Computed values

We ran r2SCAN on Ba2(OH)2ICl (P3m1) and found that its quadrupole coupling size (Cl) is 1.44 MHz and its highest NQR line (Cl) is 0.720 MHz.